formula  space group  system  functional  result
LaGa2Ge2  I4/mmm, No. 139  -  r2SCAN  product of resistivity and electron mean free path along the c direction 38.98 10⁻¹⁶ Ω m²
Ca5Mg  P4/mmm, No. 123  -  r2SCAN  product of resistivity and electron mean free path along the c direction 16.87 10⁻¹⁶ Ω m²
Y2PtAu  P4/mmm, No. 123  -  PBEsol  product of resistivity and electron mean free path along the c direction 9.606 10⁻¹⁶ Ω m²; Poisson's ratio νH in the Hill approximation 0.345; longitudinal acoustic velocity (polycrystalline average) 3.778 km s⁻¹; polycrystalline transverse sound velocity 1.839 km s⁻¹; elastic Debye temperature θD 221.4 K
Ta4CuGa  I422, No. 97  -  r2SCAN  product of resistivity and electron mean free path along the c direction 12.88 10⁻¹⁶ Ω m²
LaZnAl3  I-4m2, No. 119  in the LaZnGa3 lattice  PBEsol  product of resistivity and electron mean free path along the c direction 31.34 10⁻¹⁶ Ω m²
ScHf2Ir3  P4/mmm, No. 123  -  r2SCAN  product of resistivity and electron mean free path along the c direction 7.252 10⁻¹⁶ Ω m²
SrRuNiSi2  I-4m2, No. 119  -  r2SCAN  product of resistivity and electron mean free path along the c direction 16.62 10⁻¹⁶ Ω m²
Mg4PdAl  I422, No. 97  -  PBEsol  product of resistivity and electron mean free path along the c direction 14.64 10⁻¹⁶ Ω m²
Y3Ag2Al  P-3m1  -  r2SCAN  product of resistivity and electron mean free path along the c direction 28.63 10⁻¹⁶ Ω m²
LaRu2Al2  I4/mmm, No. 139  in the LaRu2Ga2 lattice  r2SCAN  product of resistivity and electron mean free path along the c direction 9.841 10⁻¹⁶ Ω m²
ZrWGeSi3  P4mm, No. 99  in the TaWGeSi3 lattice  r2SCAN  product of resistivity and electron mean free path along the c direction 22.03 10⁻¹⁶ Ω m²
Zr2PdSb3  P-4m2, No. 115  -  PBEsol  product of resistivity and electron mean free path along the c direction 69.41 10⁻¹⁶ Ω m²
CaPtZn2  P4/mmm, No. 123  -  BLYP  product of resistivity and electron mean free path along the c direction 10.91 10⁻¹⁶ Ω m²
Ca2PtAu  P4/mmm  -  r2SCAN  product of resistivity and electron mean free path along the c direction 14.47 10⁻¹⁶ Ω m²
Ru3Zn  I4/mmm, No. 139  -  r2SCAN  product of resistivity and electron mean free path along the c direction 16.27 10⁻¹⁶ Ω m²
CaNi3Al2  P6/mmm, No. 191  -  r2SCAN  product of resistivity and electron mean free path along the c direction 6.594 10⁻¹⁶ Ω m²
CaAu2Ag2  I4/mmm, No. 139  -  r2SCAN  product of resistivity and electron mean free path along the c direction 8.074 10⁻¹⁶ Ω m²
BaCa2LaIr  P4/mmm, No. 123  -  r2SCAN  product of resistivity and electron mean free path along the c direction 24.78 10⁻¹⁶ Ω m²
V3Mo2  I4/mmm, No. 139  in the Ti3Mo2 lattice  r2SCAN  product of resistivity and electron mean free path along the c direction 9.503 10⁻¹⁶ Ω m²
YCu3Ge  P4mm, No. 99  in the YPt3Ge lattice  PBEsol  product of resistivity and electron mean free path along the c direction 11.67 10⁻¹⁶ Ω m²
Zr2SiP3  P-4m2, No. 115  -  r2SCAN  product of resistivity and electron mean free path along the c direction 74.89 10⁻¹⁶ Ω m²
Ag3AuInSn  P3m1, No. 156  in the Pd3AuInSn lattice  PBEsol  product of resistivity and electron mean free path along the c direction 12.13 10⁻¹⁶ Ω m²
Y4Zr  I4/m  -  PBEsol  product of resistivity and electron mean free path along the c direction 16.28 10⁻¹⁶ Ω m²
Cu3Ga2Al  P4/mmm, No. 123  in the Ni3Ga2Al lattice  PBEsol  product of resistivity and electron mean free path along the c direction 8.001 10⁻¹⁶ Ω m²